monoclinic HfO2, Ti_i, charge +3, spin 1/2, about C1 symmetry, nucleus: Hf with 7 O at 2.02 to 2.28 Å, 3.44 Å from the atom with the most spin; PBEsol on HSE06 geometries (remark: hardly checked against measurements for such a metal; the isotropic part lacks core polarization); isotropic ¹⁷⁷Hf hyperfine coupling a 6.73 MHz; axial ¹⁷⁷Hf hyperfine coupling b (A∥ = a + 2b) 0.37 MHz